First-principles data

* CaCrO4 [Cmcm]: r2SCAN 3d orbital population per Cr atom (occupied states) 3.9, Cr 3d-band center vs. VBM (occupied states) -3.76 eV, 2p orbital population per O atom (occupied states) 4.8, O 2p-band center vs. VBM (occupied states) -2.13 eV
* Ag1 Bi3 S5 [C2/m, No. 12]: r2SCAN 4d orbital population per Ag atom (occupied states) 9.8, Ag 4d-band center vs. VBM (occupied states) -3.20 eV, 6s orbital population per Bi atom (occupied states) 2.0, Bi 6s-band center vs. VBM (occupied states) -10.55 eV, 6p orbital population per Bi atom (occupied states) 2.2, 3p orbital population per S atom (occupied states) 4.7
* Ba8 Ge1 N2 [C2/m, No. 12]: r²SCAN+rVV10 2p orbital population per N atom (occupied states) 4.7, centre of gravity of the occupied N 2p states with respect to the Fermi energy -2.00 eV
* Ac1 Hf1 Ir1 O6 [P312, No. 149]: r2SCAN 5d orbital population per Ir atom (occupied states) 6.3, Ir 5d-band center vs. VBM (occupied states) -4.43 eV, 2p orbital population per O atom (occupied states) 4.8, O 2p-band center vs. VBM (occupied states) -3.52 eV
* Hf1 Ir9 Sc2 [P4/mmm, No. 123]: r2SCAN 3d orbital population per Sc atom (occupied states) 2.0, centre of gravity of the occupied Sc 3d states with respect to the Fermi energy -2.76 eV, 5d orbital population per Hf atom (occupied states) 3.1, centre of gravity of the occupied Hf 5d states with respect to the Fermi energy -3.44 eV, 5d orbital population per Ir atom (occupied states) 7.9, centre of gravity of the occupied Ir 5d states with respect to the Fermi energy -2.98 eV
* TiPd12In3 [P4/mmm]: r2SCAN 3d orbital population per Ti atom (occupied states) 2.6, centre of gravity of the occupied Ti 3d states with respect to the Fermi energy -2.44 eV, 4d orbital population per Pd atom (occupied states) 9.3, centre of gravity of the occupied Pd 4d states with respect to the Fermi energy -2.62 eV, 5s orbital population per In atom (occupied states) 1.1, centre of gravity of the occupied In 5s states with respect to the Fermi energy -5.80 eV
* Rb2Cu4Cm4S9 [C2/m, No. 12]: r2SCAN 4p orbital population per Rb atom (occupied states) 6.0, Rb 4p-band center vs. VBM (occupied states) -10.98 eV, 3d orbital population per Cu atom (occupied states) 9.7, Cu 3d-band center vs. VBM (occupied states) -1.92 eV, Cm 6d PDOS per atom integrated over occupied states 2.0, Cm 5f PDOS per atom integrated over occupied states 7.2
* Br2 Ce1 H1 [R3m, No. 160]: r²SCAN+rVV10 5d orbital population per Ce atom (occupied states) 1.8, 4f orbital population per Ce atom (occupied states) 1.2, Ce 4f-band center vs. VBM (occupied states) -0.25 eV, 1s orbital population per H atom (occupied states) 1.1, H 1s-band center vs. VBM (occupied states) -3.34 eV, 4p orbital population per Br atom (occupied states) 5.3
* Ir1 La4 Se3 [Cmmm, No. 65]: r²SCAN+rVV10 5d orbital population per La atom (occupied states) 2.0, centre of gravity of the occupied La 5d states with respect to the Fermi energy -3.01 eV, 4f orbital population per La atom (occupied states) 0.2, centre of gravity of the occupied La 4f states with respect to the Fermi energy -2.54 eV, 5d orbital population per Ir atom (occupied states) 8.0, centre of gravity of the occupied Ir 5d states with respect to the Fermi energy -2.70 eV
* Hf2CuBi [P21/m]: r2SCAN 5d orbital population per Hf atom (occupied states) 3.2, centre of gravity of the occupied Hf 5d states with respect to the Fermi energy -2.02 eV, 3d orbital population per Cu atom (occupied states) 9.6, centre of gravity of the occupied Cu 3d states with respect to the Fermi energy -3.73 eV, 6s orbital population per Bi atom (occupied states) 1.6, centre of gravity of the occupied Bi 6s states with respect to the Fermi energy -12.05 eV
* Ca2Rh2Ge [Fdd2]: r2SCAN 4d orbital population per Rh atom (occupied states) 8.7, centre of gravity of the occupied Rh 4d states with respect to the Fermi energy -2.07 eV, 4s orbital population per Ge atom (occupied states) 1.5, centre of gravity of the occupied Ge 4s states with respect to the Fermi energy -9.08 eV, 4p orbital population per Ge atom (occupied states) 3.1, centre of gravity of the occupied Ge 4p states with respect to the Fermi energy -3.18 eV
* Ni2 Pt1 Sn1 [Fm-3m, No. 225]: r2SCAN 5p orbital population per Sn atom (occupied states) 3.0, centre of gravity of the occupied Sn 5p states with respect to the Fermi energy -4.60 eV